When AuCu5In2 (space group I4/mmm) is calculated with GGA-PBEsol (remark: without LO-TO splitting), the ω<sub>max</sub>(Γ) is 221 cm^-1.

We ran rVV10 on ZrAg2 (space group I4/mmm) (on the lattice of YAg2) and found that its N(E) within ~0.2 eV of E<sub>F</sub> is 0.664 states/eV per atom and its mean carrier speed at the Fermi energy is 2.103 10⁵ m/s.

We ran HSE on tetragonal RhTa (space group #123) (remark: doubtful: it includes the strain energy of another functional's geometry) and found that its E<sub>form</sub> is -0.62 eV/atom.

We ran r²SCAN on rhombohedral MgGeN<sub>2</sub> (space group #166) and found that its highest Gamma-point phonon wavenumber of the calculated cell is 699.8 cm^-1.

We ran MACE-MPA-0 (machine-learned potential) on orthorhombic Cu<sub>2</sub>Sn<sub>3</sub>Al (space group #42) (-3.6% axial strain in the [010] direction) and found that its lowest optical-branch frequency at the BZ center (negative for an imaginary mode) is 56.53 cm^-1.

We ran r²SCAN on Ba4CuZn (space group P4/mmm) and found that its a is 4.070 angstrom, its lattice constant c is 15.25 angstrom, its theoretical density is 4.459 g/cm3 and its mean NN distance is 3.440 angstrom.

We ran HISS on zinc-blende CuO (-2.4% axial strain in the [110] direction) (remark: doubtful: the cells may differ in a second way, such as a distortion that only some of them made, so their differences needn't come from the stated change) and found that its lowest optical-branch frequency at the BZ center (negative for an imaginary mode) is -42.66 cm^-1.

When cubic AlLiGe (space group #216) is calculated with GGA-PBEsol, the N(E) within ~0.2 eV of E<sub>F</sub> is 0.031 states/eV per atom, the arithmetic mean of the Voigt and Reuss shear moduli is 52.32 GPa, the E<sub>Hill</sub> is 121.6 GPa, the elastic modulus C<sub>11</sub> is 121.2 GPa, the elastic modulus C<sub>12</sub> is 29.47 GPa and the elastic modulus C<sub>44</sub> is 57.13 GPa.

When MgZnSi (space group F-43m) is calculated with DFT-LDA, the N(E) within ~0.4 eV of E<sub>F</sub> is 0.130 states/eV per atom and the highest Gamma-point phonon wavenumber of the calculated cell is 343.8 cm^-1.

When trigonal CdTlPCl<sub>6</sub> (space group #149) is calculated with DD-PBE0, the calculated direct gap E<sub>g</sub>,dir is 4.365 eV.

When rhombohedral TeS<sub>2</sub> (space group #166) (-1% (0001) biaxial strain) is calculated with DD-PBE0, the calculated direct gap E<sub>g</sub>,dir is 0.963 eV.

When TiWSe2Te2 (space group P-6m2) (on the lattice of NbWSe2Te2) is calculated with r²SCAN, the N(E) within ~0.2 eV of E<sub>F</sub> is 0.308 states/eV per atom.

We ran HSE03 on rhombohedral Sn<sub>4</sub>PdCo<sub>2</sub> (space group #166) (+2.25% (0001) biaxial strain) and found that its calculated electronic band gap is 0.00 eV.

When monoclinic ZnC<sub>4</sub>H<sub>4</sub>Se<sub>2</sub>S<sub>2</sub> (space group #5) is calculated with GGA-PBEsol, the mean atomic volume is 17.3 Å³/atom.

When Sc2Hf2O5Se2 (space group I4/mmm) is calculated with MACE-MPA-0 (machine-learned potential), the E<sub>form</sub> is -2.98 eV/atom.

When monoclinic Cu<sub>2</sub>PtRhTe<sub>8</sub> (space group #12) is calculated with HSE, the E<sub>form</sub> is -0.29 eV/atom.

We ran GGA-PBEsol on monoclinic GaBP<sub>2</sub> (space group #8) and found that its E<sub>form</sub> is -0.19 eV/atom.

When monoclinic ICl (space group #14) is calculated with HSE06+D3(BJ), the calculated direct gap E<sub>g</sub>,dir is 2.964 eV.

When orthorhombic Sr<sub>4</sub>Ba<sub>3</sub>O<sub>7</sub> (space group #71) (-2.4% axial strain in the [001] direction) is calculated with r²SCAN, the energy difference ΔE with respect to the unstrained lattice is 4.080 meV/atom and the tension-positive uniaxial stress is -2.886 GPa.

We ran r2SCAN+SOC on rhombohedral Ge<sub>3</sub>InGaTe<sub>6</sub> (space group #160) and found that its N(E) within ~0.4 eV of E<sub>F</sub> is 0.264 states/eV per atom.

When tetragonal FeNb<sub>5</sub> (space group #123) (+0.8% (001) biaxial strain) is calculated with MEAM (force field), the lowest optical-branch frequency at the BZ center (negative for an imaginary mode) is 61.78 cm^-1.

When trigonal ordered Sn<sub>0.25</sub>Ge<sub>0.125</sub>Si<sub>0.625</sub> (space group #156) (-0.8% (0001) biaxial strain) is calculated with HSE, the energy difference ΔE with respect to the unstrained lattice is 1.743 meV/atom and the direction-averaged in-plane stress σ<sub>ip</sub> (positive for tension) is -1.488 GPa.

We ran r²SCAN on orthorhombic AlB<sub>3</sub>P<sub>2</sub>Sb<sub>2</sub> (space group #35) (remark: doubtful: differences from other cells or methods may come from unequal k-meshes, smearings or other settings) and found that its linear CTE α<sub>avg</sub> (300 K) is 5.100 ×10⁻⁶ K⁻¹ and its Grüneisen coefficient at a temperature of 300 K is 0.860.

When orthorhombic VWC<sub>2</sub> (space group #38) is calculated with HSE (remark: doubtful: it includes the strain energy of another functional's geometry), the E<sub>form</sub> is -0.16 eV/atom.